Calculated properties

- 2H-tungsten disulfide (P6₃/mmc, hexagonal), substitutional chromium on the tungsten site (Cr_W): DD-RSH-CAM (remark: this method missed its lab check on levels) zero-phonon line for hole capture in charge state -1 0.82 eV